1. bare monoclinic HfO2(001) substrate, ordered monolayer of the phosphonic acid C12H11O3P (R-PO(OH)2 → RPO3H* + H*, R = biphenyl-4-yl, H* on a surface anion), areal density 3.79 nm⁻², 2-molecule supercell: rev-vdW-DF2 (remark: includes a rearrangement of the surface) average number of bonds formed with the substrate 3 per molecule, mean molecule–substrate oxygen–hafnium bond distance 2.29 angstrom
2. a-TiO2 (4.1 OH/nm²), reaction O-H* + TiCl4 → O-TiCl3* + HCl at a full inhibitor layer of acetic acid (bound by AcOH + OH* → C2H3O2* + H2O; 4.1 per nm²), less one molecule per cell,, A = 1.46 nm² per cell: r²SCAN+rVV10 (remark: not checked against measurements; one patch of a glass that a learned potential made) ΔE‡ relative to the separated reactants -0.44 eV, activation barrier from the adsorbed state 0.38 eV, ΔE_TS = E_TS(with inhibitor) − E_TS(without inhibitor), best site on each surface 0.63 eV, ΔE_rxn (separated reactants → adsorbed products) -0.81 eV, ΔE_rxn (separated reactants → separated products) -0.49 eV
3. WCl6 + HI → WCl5I + HCl (gas-phase protonolysis): transition-state theory with Eckart tunneling on r²SCAN-D4//ωB97X-D3(BJ) (remark: the same calculation in ωB97M-V missed its lab check on rates) log10 of the high-pressure-limit rate constant (cm³ molecule⁻¹ s⁻¹) at 100 °C -30.8, log10 of the high-pressure-limit rate constant (cm³ molecule⁻¹ s⁻¹) at 200 °C -26.9, log10 of the high-pressure-limit rate constant (cm³ molecule⁻¹ s⁻¹) at 300 °C -24.2, log10 of the high-pressure-limit rate constant (cm³ molecule⁻¹ s⁻¹) at 400 °C -22.4
4. (111)-oriented polar orthorhombic Hf0.5Zr0.5O2 (space group Pca2_1) between short-circuited (0001)-oriented ruthenium electrodes, 6 cation planes thick, ordered alloy, hcp Ru strained to fit the film, abrupt single-domain model, polarization counted from cubic fluorite, polarized from bottom to top, with one added O atom just above cation plane 1 from the bottom (by its place in the cubic fluorite), one per 45 Å², neutral cell: r²SCAN+rVV10 (remark: not checked against measurements; the defect is spread over several sites) distance from the added O to the nearest Zr (after relaxation) 2.03 Å, distance from the added O to the nearest O (after relaxation) 2.46 Å, distance from the added O to the nearest Hf (after relaxation) 2.15 Å
5. gas-phase silylation Ti(N(CH3)2)2Cl2 + SiH4 → Ti(N(CH3)2)(SiH3)Cl2 + HN(CH3)2: ωB97M-V//ωB97X-D3(BJ) (remark: not checked against measurements) enthalpy barrier at 298 K with respect to the free reactants on the singlet potential energy surface 149.9 kJ mol⁻¹
6. the reaction CH3C(O)CH2O* → CH3C(CH2)O* + O* on Cu(111): r²SCAN+rVV10//rev-vdW-DF2 (remark: the same calculation in rev-vdW-DF2 missed its lab check) reaction barrier measured from the adsorbed reactant 1.04 eV
7. isolated neutral Br–I atom pair, lowest electronic state found, head-on collision, vs. center-of-mass energy: scalar-relativistic ωB97M-V (remark: not checked against measurements) minimum approach distance at an energy of 1 eV 2.002 angstrom, minimum approach distance at an energy of 3 eV 1.911 angstrom, minimum approach distance at an energy of 10 eV 1.735 angstrom, minimum approach distance at an energy of 30 eV 1.508 angstrom, minimum approach distance at an energy of 100 eV 1.210 angstrom, minimum approach distance at an energy of 300 eV 0.937 angstrom
8. isolated neutral C–Rb atom pair, lowest electronic state found, unrestricted calculation: scalar-relativistic r²SCAN expectation value of the total spin-squared operator S² at r = 1.5 Å 0.76, expectation value of the total spin-squared operator S² at r = 1.6 Å 0.76, expectation value of the total spin-squared operator S² at r = 1.8 Å 0.76, expectation value of the total spin-squared operator S² at r = 2 Å 3.76, expectation value of the total spin-squared operator S² at r = 2.2 Å 3.76
9. amorphous SiO2 with 4.1 OH per nm², MoCl5 adsorbed on a full inhibitor layer of butanoic acid (bound by nPrCOOH + OH* → C4H7O2* + H2O; 3.4 per nm²), less one molecule per cell,, 1.45 nm² cell, gas at 10 Pa: transition-state theory on optB88-vdW//r²SCAN+rVV10 (remark: not checked against measurements; one patch of a glass that a learned potential made; the slab has a lower form; with estimated vibrations) log10 of the equilibrium fractional coverage by the intact molecule at 400 °C, ignoring reactions -4.2
10. amorphous In-Ga-Zn-O (In:Ga:Zn = 2:2:1), In atom (bonded to 6 O at 2.10 to 2.27 Å), pristine, quenched model 7: DFT (r2SCAN) (remark: such values missed their lab check, which had only other elements; a learned potential made the glass) C_Q(¹¹⁵In) -199 MHz, quadrupolar asymmetry parameter η_Q 0.49
11. Pca2₁ ZrO2 with La on 6.25% and Ta on 6.25% of the cation sites, stress-free, one Zr28La2Ta2O64 SQS, monodomain, 1 = long axis, 3 = polarization direction with fluorite as the nonpolar reference: r²SCAN+rVV10 (remark: not checked against measurements) elastic tensor component C11 342 GPa, elastic tensor component C22 374 GPa, elastic tensor component C33 351 GPa, elastic tensor component C23 126 GPa, elastic tensor component C13 104 GPa, elastic tensor component C12 138 GPa
12. α-alumina (R-3c, rhombohedral), Li_i, under the most favourable growth conditions for the dopant, Δμ_Li = -1.19 eV relative to the elemental phase: r²SCAN with HSE06 band edges (remark: a lower state may be missing; not checked against measurements) formation energy at the VBM for charge state +1 -2.82 eV, energy of defect formation with the Fermi level at the gap centre 1.24 eV
13. amorphous In-Ga-Zn oxide (In:Ga:Zn = 3:1:1), O atom (bonded to 4 In at 2.12 to 2.27 Å), defect-free, quenched sample 1: r²SCAN with semicore states (remark: such values missed their lab check; a learned potential made the glass) oxygen-17 quadrupolar coupling C_Q 2.13 MHz
14. uncovered (111) face of iridium, C atom (bonded to 3 H and C; one of 2 alike) of intact adsorbed iPrOH, coverage 0.98 × 10¹⁴ cm⁻²: PBEsol ΔSCF on r²SCAN+rVV10 geometries C 1s binding energy (referenced to the Fermi level, calibrated to one measured line) 284.27 eV
15. hydroxylated monoclinic ZrO2(-111), with 4.5 bridging OH per nm², surface O atom (bonded to 3 Zr, and to Ru of the adsorbate; 1.0 Å below the adsorbate-free surface's top heavy atom) beside intact adsorbed RuO4, coverage 0.75 per nm²: PBEsol ΔSCF on r²SCAN+rVV10 geometries (remark: its lab check passed, but had no case like this; a bond of the surface opens) E_B(O 1s) (adsorbate-free surface E_vac = 0, calibrated to one experimental line) 534.85 eV, E_B(O 1s) − E_B(substrate O 1s) 0.02 eV
16. isolated neutral Be–Mn atom pair, lowest electronic state identified: scalar-relativistic r²SCAN relative energy E_rel of the second-lowest vs. the lowest electronic configuration found at 0.1 Å 0.31 eV, relative energy E_rel of the second-lowest vs. the lowest electronic configuration found at 0.125 Å 0.37 eV, relative energy E_rel of the second-lowest vs. the lowest electronic configuration found at 0.15 Å 0.84 eV, relative energy E_rel of the second-lowest vs. the lowest electronic configuration found at 0.7 Å 0.48 eV, relative energy E_rel of the second-lowest vs. the lowest electronic configuration found at 0.8 Å 0.01 eV, relative energy E_rel of the second-lowest vs. the lowest electronic configuration found at 0.9 Å 0.63 eV
17. MgCp2 adsorbed on bare bixbyite Y2O3(111), coverage 0.52 per nm², intact: rev-vdW-DF2//r²SCAN+rVV10 (remark: not checked against measurements; partly dissociated, with a bond stretched by over 18%) adsorption energy, defined as E(adsorbate/surface) − E(surface) − E(free adsorbate) -1.99 eV
18. gas-phase reaction Co(CO)3(NO) → Co(CO)3 + NO: PBE0-D3(BJ) (remark: not checked against measurements; the functionals disagree widely) bond dissociation energy at 298 K (as an enthalpy) 180.5 kJ mol⁻¹, reaction entropy at 298 K and 1 bar 171 J/(mol K)
19. C-substituted O site in an a-SiO2 stack with Ru(0001) electrodes on both sides and 1.1 more O per square nanometre, 1.1 Å from the outermost electrode layer at interface 1, site with 1 Ru + 1 Si nearest neighbours, areal density 10.5×10¹³ cm⁻²: LAK (remark: one site in one model; the defect moves or rebonds away from this site; only its sign was checked against measurements) Δφ_bn (positive if EWF rises) -0.13 eV
20. displacement of 2 H2O from [Cu(H2O)6]²⁺(aq) by C3H6NO3⁻(aq) to form [Cu(C3H6NO3)(H2O)4]⁺(aq), ligand, in any protonation state: L-serinate: r²SCAN-D4/SMD//B3LYP-D4 with 12 explicit outer waters (remark: the same calculation in ωB97M-V/SMD missed its lab check; the method's mean absolute error on like measurements is 1.9 log units) log10 of the association constant at 25 °C 11.2
21. beta-silicon nitride, Sb_Si, M_tot = 1 μ_B at q = 0, M_tot = 0 μ_B at q = -1, metastable state at q = -1: r²SCAN + one-dimensional multiphonon theory with HSE06 coupling (remark: one charge is never the lowest (negative U); depends on where the coupling is taken; such values missed their lab check badly, and real capture can be far faster) direct MPE electron capture cross section at 300 K (initial charge 0) 1.4e-15 cm²
22. a-InGaZnO4 at a low density of 5.24 g/cm³, H atom (neighbours Ga at 1.55 Å (which has 4 O); nearest O at 2.57 and 2.61 Å) at interstitial H (charge -1; as H on metal; nearest metals Ga at 1.5 Å, Zn at 2.7 Å, Ga at 2.8 Å, Ga at 3.0 Å and In at 3.0 Å): DFT (r2SCAN) (remark: such values missed their lab check, which had only other elements; a learned potential made the glass; usually not the lowest form at this charge) electric quadrupole coupling constant C_Q of the ²H nucleus 0.076 MHz, quadrupolar asymmetry parameter η_Q 0.08
23. Σ13 (431)[-111] symmetric tilt grain boundary in rock-salt TiN: DFT-PBEsol (remark: not checked against measurements) GB energy 2.579 J/m^2
24. amorphous gallium-zinc oxide (1:5 Ga:Zn), Zn atom (neighbours O at 1.83, 1.91 and 1.96 Å; nearest metal Zn at 2.94 Å; 2.34 Å from the defect) at an O vacancy (charge +1; the missing O was bonded to 5 Zn; nearest metals Zn at 2.2 Å, Zn at 2.2 Å, Zn at 2.3 Å, Zn at 2.4 Å and Zn at 2.7 Å): HSE06 on r²SCAN geometries (remark: a learned potential made the glass; it may ionize in a larger cell; this form is never the stable one in HSE06) s-like net spin within the atom's PAW radius 0.003 electrons, spin-up minus spin-down p occupancy of the atom's PAW sphere 0.004 electrons, d-projected spin population within the atomic PAW sphere 0.006 electrons
25. the reaction MoF5(g) + 13/2 SiH3Cl(g) → MoSi2(s) + 5/4 SiF4(g) + 13/4 SiCl2(g) + 39/4 H2(g): rev-vdW-DF2 (remark: this method missed its lab check, putting depositions too far uphill) reaction energy without zero-point or thermal corrections -3.36 eV, reaction Gibbs energy at 200 °C with all gaseous species at partial pressures of 1 bar -7.15 eV, reaction Gibbs energy at 300 °C with all gaseous species at partial pressures of 1 bar -7.85 eV, reaction Gibbs energy at 400 °C with all gaseous species at partial pressures of 1 bar -8.56 eV
26. zinc-blende GaSb (F-43m), B on Sb's site, charge -2: hybrid DFT (HSE06) B–Ga distance to the 4 nearest Ga neighbors 2.13 angstrom, B–Ga bond-stretching force constant (4 nearest Ga neighbours) 6.3 eV/Å²
27. amorphous In-Ga-Zn-O (In:Ga:Zn = 1:2:1), In atom (neighbours O at 2.03, 2.08, 2.12, 2.12 and 2.25 Å; nearest metal Ga at 3.00 Å; 2.3 Å from the defect) at an O vacancy (charge +2; the missing O was bonded to 3 In; nearest metals In at 2.3 Å, In at 2.5 Å, In at 2.7 Å, Ga at 3.3 Å and Ga at 3.9 Å): HSE06 on r²SCAN geometries (remark: such values missed their lab check, which had only other elements; a learned potential made the glass) C_Q(¹¹⁵In) 332 MHz, quadrupolar asymmetry parameter η_Q 0.64
28. gas-phase reaction RuCp(dmpd) + NH3 → RuCp(NH2) + Hdmpd, dmpd: 2,4-dimethylpentadienyl: ωB97M-V//PBE0-D3(BJ) (remark: not checked against measurements) reaction enthalpy at 298 K 211.4 kJ mol⁻¹, free energy change ΔG for the reaction at 298 K, 1 bar 190 kJ mol⁻¹, free energy change ΔG for the reaction at 500 K, 1 bar 176 kJ mol⁻¹, free energy change ΔG for the reaction at 700 K, 1 bar 162 kJ mol⁻¹
29. gas-phase ion-pair formation e⁻ + AlBr3(PMe3) → AlBr2(PMe3)⁺ + Br⁻ + e⁻: PBE0-D3(BJ)//ωB97X-D3(BJ) (remark: not checked against measurements) 0 K thermochemical threshold energy 6.87 eV
30. metal-ferroelectric-metal stack of (001)-oriented P4mm BaTiO3 and V(001) electrodes at zero bias, single-domain TiO2-terminated slab, 17 cation layers thick, bcc V constrained to the slab's in-plane lattice, abrupt contacts: r²SCAN+rVV10 (remark: not checked against measurements) minor principal strain imposed on the electrode to fit the film (positive in tension) -5.9 %, higher principal epitaxial strain of the electrode on the film (tensile positive) -5.9 %
31. alpha-titanium, Al_Ti-V_Ti, in the most stable geometry along its diffusion pathway: DFT-PBEsol (remark: a rival form or path lies close; this method missed its lab check) relaxation volume -8.4 Å^3
32. gas-phase reaction SiCl3(CH2CH2CH3) + cyclo[NHSiH2NHSiH2] → SiCl2(CH2CH2CH3)(NHSiH2NHSiH2Cl), second reactant: a molecular model of a silazane ring of two Si; surface modeled: silicon nitride: ωB97X-D3(BJ) Hirshfeld charge on the less positive Si at the reaction site in the product 0.39 e, Hirshfeld charge on the more positive Si at the reaction site in the product 0.40 e